First-principles data

Crystal, Case, Theory, Remark, Potential energy (relative to the slab at rest and the projectile far away) [eV]
"β-phase Si3N4(0001), clean and reconstructed", "one impact of a neutral 5 eV Cl atom, incident along the normal, aimed at a point 0.1 Å from the highest Si atom, on a line that passes 0.10 Å from Si 0.6 Å below the top and 1.66 Å from N at the top, slab at 0 K, at the moment of the greatest force on the projectile", PBEsol on r²SCAN geometries, "not checked against measurements; one trajectory, not a mean", 2.55
"initially bare W(110), after adding 7.1 Cl per nm²", "one impact of a neutral 25 eV Ar atom, incident along the normal, aimed at a point 0.1 Å from the highest atom, which is Cl, on a line that passes 0.08 Å from Cl 1.9 Å above the top and 1.30 Å from W 0.1 Å below the top, slab at 0 K, at the moment of the greatest force on the projectile", r²SCAN+rVV10 on r²SCAN geometries, "not checked against measurements; one trajectory, not a mean", 12.37
non-crystalline SiO2 having 1.4 free OH groups per nm² of surface, "one impact of a neutral 5 eV F atom, impacting along the normal, in-plane distances 0.34 Å from O (0.6 Å below the top) and 1.46 Å from Si (1.2 Å below the top), at 0 K, when the force on the projectile peaks", r²SCAN+rVV10 on r²SCAN geometries, "not checked against measurements; one trajectory, not a mean; a learned potential made the glass", 2.06
bare TiN(100), "one impact of a neutral 50 eV Ar atom, incident along the normal, on a line that passes 0.63 Å from N at the top and 1.49 Å from Ti 0.2 Å below the top, slab at 0 K, at the moment of the greatest force on the projectile", r²SCAN+rVV10 on r²SCAN geometries, "not checked against measurements; one trajectory, not a mean", 22.36
Mo(110) surface with θ_O = 0.5 ML in threefold hollow sites and (2×1) order, "one impact of a neutral 35 eV Ar atom, normally incident, aim offset 0.1 Å from the highest Mo atom, line passing O (1.1 Å above the top) at 1.77 Å and O (1.1 Å above the top) at 1.78 Å, slab 0 K, at peak projectile force", r2SCAN, "not checked against measurements; one trajectory, not a mean", 24.15
"Si(100)-(2×1) dimer rows capped with one H per dimer atom, 6.8 H per nm² swapped for Cl", "one impact of a neutral 25 eV Ar atom, 0° incidence, line of flight 1.95 Å from Cl located 1.9 Å above the top and 1.23 Å from Si located 2.5 Å under the top, surface temperature 0 K, at the frame of greatest force on the projectile", PBEsol on r²SCAN geometries, "not checked against measurements; one trajectory, not a mean", 12.86
bare amorphous Al2O3, "one impact of a neutral 50 eV Ar atom, incident along the normal, aimed at a point 0.1 Å from the highest Al atom, on a line that passes 0.10 Å from Al 0.5 Å below the top and 1.69 Å from O at the top, slab at 0 K, at the moment of the greatest force on the projectile", RPBE on r²SCAN geometries, "not checked against measurements; one trajectory, not a mean; a learned potential made the glass", 25.07
"chlorinated monoclinic HfO2(-111) (2.3 terminal Cl nm⁻², 6.9 bridging Cl nm⁻²)", "one impact of a neutral 25 eV Ar atom, perpendicular incidence, impact site 0.1 Å from the centre of the largest hollow among the top atoms, path missing O (0.6 Å below the top) by 0.14 Å and Hf (0.1 Å below the top) by 1.89 Å, slab temperature 0 K, at the time of peak projectile force", r2SCAN, "not checked against measurements; one trajectory, not a mean", 12.51
isolated graphene monolayer, "one impact of a neutral 25 eV Ar atom, incidence angle 0° from the normal, aiming point displaced 0.1 Å from the centre of the widest gap between the outermost atoms, closest approach of the incident line 1.32 Å to one topmost C and 1.36 Å to another, substrate temperature 0 K, at the moment of largest force on the projectile", r²SCAN+rVV10 on r²SCAN geometries, "not checked against measurements; one trajectory, not a mean", 14.58